First-principles data

At the SCAN level, Pb3Sn2SeTe4 (space group R-3m, No. 166) shows a computed lowest direct band-gap energy E_dir of 0.434 eV.
According to DFT-PBEsol, ScPdCuSn (space group F-43m) has a softest optical mode frequency at q = 0 (negative if unstable) of 99.48 1/cm, an electron-phonon coupling strength λ of 0.466 and an electronic mean free path at room temperature of 5.001 nm.
At the DFT-PBEsol level, Al2GaPO7 (space group Cm, No. 8) shows an average volume per atom of 10.5 Å³/atom.
At the DFT-HSE06 level, NaPSe3 (space group C2/m, No. 12) shows an average volume per atom of 27.7 Å³/atom.
At the DFT-r2SCAN level, Sc3Ag2 (space group P-3m1, No. 164) shows an average volume per atom of 22.5 Å³/atom.
At the MACE-MPA-0 (machine-learned potential) level, WN (space group P63mc) (remark: doubtful) shows a softest optical mode frequency at q = 0 (negative if unstable) of 80.16 1/cm.
According to DFT-r2SCAN, Ti2PtCuIn2 (space group P-6m2, No. 187) has a volumetric mass density of 9.511 g/cc, an avg. NN distance r_NN of 2.690 Å, a lattice parameter a of 4.562 Å, a unit cell dimension c of 5.657 Å and a mean Cu-site bond distance (CN = 11) of 2.867 Å.
At the DFT-r2SCAN level, Zr2InN (space group R-3m, No. 166) shows an average volume per atom of 17.5 Å³/atom.
At the r²SCAN+rVV10 level, LiTlS (space group P4/nmm, No. 129) shows a lattice thermal conductivity (κ_xx + κ_yy + κ_zz)/3 at room temperature of 1.134 W/m·K, a κ_L perpendicular to c at room temperature of 1.495 W/m·K, a lattice thermal conductivity parallel to c (300 K) of 0.413 W/m·K and a Tr(κ_L)/3 at room temperature with zero isotopic mass variance of 1.168 W/m·K.
According to DFT-HSE06, ScGa2N3 (space group Cmc2_1, No. 36) has a computed lowest direct band-gap energy E_dir of 3.706 eV.
According to vdW-DF3-opt2, CaSnS2 (space group P4/nmm) (started as Pmn21) has an average volume per atom of 23.7 Å³/atom.
According to DFT-HSE06, CaAg2As2 (space group P-3m1, No. 164) has a computed electronic band gap of 0.00 eV.
At the DFT-HSE06 level, Ti4CuAgAl6 (space group C2/m, No. 12) shows a computed electronic band gap of 0.00 eV.
According to DFT-r2SCAN, ZnTe (shear strain of +3% between the [001] and [110] directions) has an avg. NN distance r_NN of 2.634 Å, a shortest bond length from Zn to its first coordination sphere of 2.634 Å and a maximum first-shell bond length around zinc of 2.660 Å.
At the r²SCAN+rVV10 level, SrNi2Si (space group Pmmn, No. 59) shows an average volume per atom of 18.1 Å³/atom.
According to DFT-r2SCAN, TiVC (space group I4_1md, No. 109) has a formation energy from the elements of -0.63 eV/atom.
At the DFT-HSE06 level, Nb2Ni3RhAl6 (space group I4mm) shows an average volume per atom of 13.6 Å³/atom.
At the DFT (LDA) level, Y3AlN (space group Pm-3m, No. 221) shows a softest optical mode frequency at q = 0 (negative if unstable) of 141.1 1/cm.
According to rev-vdW-DF2, trigonal Se ((0001)-plane biaxial strain: +1.5%) has a softest optical mode frequency at q = 0 (negative if unstable) of 118.7 1/cm, a lattice thermal conductivity (κ_xx + κ_yy + κ_zz)/3 at room temperature of 2.328 W/m·K, a κ_L perpendicular to c at room temperature of 1.295 W/m·K, a lattice thermal conductivity parallel to c (300 K) of 4.392 W/m·K and a Tr(κ_L)/3 at room temperature with zero isotopic mass variance of 2.370 W/m·K. Measurements on unstrained Se (P3121) find a thermal conductivity of 4.5 W/(m K) (along c, 300 K). Measurements on unstrained Se (gray, P3121) find a thermal conductivity of 1.31 W/(m K) (in the basal plane, 300 K). Measurements on unstrained Se (hexagonal, P3121) find a thermal conductivity of 2.04 W/(m K) (298 K).
According to rVV10, HfSe2Br2 (space group C2/m) has an average volume per atom of 27.6 Å³/atom.
At the DFT-HSE06 level, AgSn2Te3 (space group Immm, No. 71) shows a density of electronic states g(E) within roughly 0.2 eV on either side of the Fermi level of 0.328 states/eV per atom, a Voigt–Reuss–Hill shear modulus of 18.53 GPa, a Hill-averaged Young's modulus of 49.45 GPa, a Poisson's ratio (Voigt–Reuss–Hill average) of 0.334, an aggregate compressional wave velocity V_P of 3.273 km/s and a S-wave velocity of the polycrystalline material of 1.633 km/s.
At the DFT-PBEsol level, TiNb (space group Pm-3m, No. 221) shows a density of electronic states g(E) within roughly 0.2 eV on either side of the Fermi level of 1.914 states/eV per atom, a mean Fermi speed of 3.946 10⁵ m/s, a Voigt–Reuss–Hill shear modulus of 5.95 GPa, a Hill-averaged Young's modulus of 17.61 GPa, a C11 of 170.3 GPa and a C12 of 133.5 GPa. As measured, Ti0.5Nb0.5 (alloy, β, Im-3m) has a Young's modulus of 85 GPa (polycrystal, annealed 800 °C, water quenched).
According to DFT-PBEsol, Hf3ScTi4Sb4 (space group I4mm, No. 107) has a density of electronic states g(E) within roughly 0.4 eV on either side of the Fermi level of 0.644 states/eV per atom, a Voigt–Reuss–Hill shear modulus of 56.16 GPa, a Hill-averaged Young's modulus of 146.5 GPa, a C11 of 249.8 GPa, a C12 of 26.84 GPa and a C13 of 90.56 GPa.
At the PBEsol+U level, CuSbS (space group Pnma, No. 62) (cell parameters taken from CuSbSe) (remark: doubtful: the gap is so narrow that the bands may be crossed or inverted) shows a computed lowest direct band-gap energy E_dir of 0.128 eV.